| Crystal | System | Functional | Remark | ΔE of ligand uptake [eV] |
|---|---|---|---|---|
| surface-fluorinated β-Ga₂O₃(010), 11.6 F nm⁻² | reaction Ga(NMe2)* + F* + Ga(NMe2)3(g) → Ga(NMe2)2* + GaF(NMe2)2(g) at a top Ga atom (originally bonded to 3 F and 2 O), 1.37 nm² surface cell | HSE06-D3(BJ)//r2SCAN+rVV10 | not checked against measurements; a state may be metastable; the surface is metastable, as it has a lower form | -0.26 |
| bare TiO₂ anatase (101) | reaction Ti* + CH3OH(g) → Ti(OCH3)* + H* (on O) at a top Ti atom (originally bonded to 5 O), 1.55 nm² surface cell | ωB97M-V//r2SCAN+rVV10 | not checked against measurements | -0.94 |
| bare (0001) face of alpha-phase Al₂O₃ | reaction Al(Me2amd)* + H(Me2amd)(g) → Al(Me2amd)2* + H* (on O) (Me2amd = N,N'-dimethylacetamidinate) at a top Al atom (originally bonded to 3 O), 1.37 nm² surface cell | ωB97M-V//r2SCAN+rVV10 | not checked against measurements; a state may be metastable | -2.96 |
| amorphous-phase AlF₃ | reaction AlH2* + F* + SiH4(g) → AlH3* + SiH3F(g) at a top Al atom (originally bonded to 5 F), 1.39 nm² surface cell | ωB97M-V//r2SCAN+rVV10 | not checked against measurements; a state may be metastable; one site of one small amorphous model | 1.16 |
| InF₃(01-12) | reaction InBr2* + F* + SiBr4(g) → InBr3* + SiFBr3(g) at a top In atom (originally bonded to 6 F), 1.17 nm² surface cell | r2SCAN+rVV10 | not checked against measurements; a state may be metastable | -0.52 |
| ZrF₄ (β polymorph), (100) surface | reaction ZrI3* + F* + SiI4(g) → ZrI4* + SiFI3(g) at a top Zr atom (originally bonded to 6 F), 1.54 nm² surface cell | ωB97M-V//r2SCAN+rVV10 | not checked against measurements | 0.65 |
| amorphous HfF4 | reaction Hf* + F* + Zn(C2H5)2(g) → Hf(C2H5)* + ZnF(C2H5)(g) at a top Hf atom (originally bonded to 6 F), 1.39 nm² cell | HSE06-D3(BJ)//r2SCAN+rVV10 | not checked against measurements; one site of one small amorphous model | 0.96 |
| ScF₃(100) surface at its five-coordinated site | reaction Sc(OCH3)2* + F* + Si(CH3)3(OCH3)(g) → Sc(OCH3)3* + SiF(CH3)3(g) at a top Sc atom (originally bonded to 5 F), 1.62 nm² surface cell | rev-vdW-DF2//r2SCAN+rVV10 | not checked against measurements; a state may be metastable | 0.33 |
| fluorinated monoclinic ZrO₂(-111) surface at a F coverage of 18.0 nm⁻² | reaction ZrBr2* + F* + SiBr4(g) → ZrBr3* + SiFBr3(g) at a top Zr atom (originally bonded to already come out onto the surface, 6.4 Å from its site, and has 6 F), for a reconstructed variant of the surface, lateral cell area 1.33 nm² | ωB97M-V//r2SCAN+rVV10 | not checked against measurements; a state may be metastable; the surface has many rebuilt forms, and lower ones may exist; the surface is metastable, as it has a lower form | -0.26 |
| exposed (100) plane of delta-phase ZnCl₂ | reaction Zn* + en(g) → Zn(en)* (en = ethylenediamine) at a top Zn atom (originally bonded to 4 Cl), 1.82 nm² surface cell | HSE06-D3(BJ)//r2SCAN+rVV10 | not checked against measurements | -1.31 |
| F-covered amorphous HfO₂ (6.7 F atoms/nm²) | reaction HfBr3* + F* + SiBr4(g) → HfBr4* + SiFBr3(g) at a top Hf atom (originally bonded to 5 F and 1 O), 1.19 nm² surface cell | RPBE//r2SCAN+rVV10 | not checked against measurements; a state may be metastable; one patch of a glass that a learned potential made; the surface is metastable, as it has a lower form | -0.21 |
| β-ZrF4(-111) | reaction Zr* + F* + SiI4(g) → ZrI* + SiFI3(g) at a top Zr atom (originally bonded to 6 F), 1.80 nm² cell | RPBE//r2SCAN+rVV10 | not checked against measurements | 0.04 |
| MgF₂(110) | reaction MgH* + F* + H2(g) → MgH2* + HF(g) at a top Mg atom (originally bonded to 5 F), 1.58 nm² surface cell | HSE06-D3(BJ)//r2SCAN+rVV10 | not checked against measurements; a state may be metastable | 2.38 |
| Cu(111) with an adatom | reaction CuCl2* + N2H4(g) → CuCl2(N2H4)* at the added Cu atom (originally bonded to 3 Cu), 1.37 nm² cell | r2SCAN+rVV10 | not checked against measurements | -1.33 |
| F-covered amorphous SiO₂ (4.1 F atoms/nm²) | reaction Si* + F* + H(Me2amd)(g) → Si(Me2amd)* + HF(g) (Me2amd = N,N'-dimethylacetamidinate) at a top Si atom (originally bonded to 3 O and 1 F), 1.45 nm² surface cell | RPBE//r2SCAN+rVV10 | not checked against measurements; a state may be metastable; one patch of a glass that a learned potential made | 1.07 |
| PbF₂ (β polymorph), (111) surface | reaction Pb* + F* + Si(CH3)3(OCH3)(g) → Pb(OCH3)* + SiF(CH3)3(g) at a top Pb atom (originally bonded to 7 F), 1.35 nm² surface cell | ωB97M-V//r2SCAN+rVV10 | not checked against measurements | 0.05 |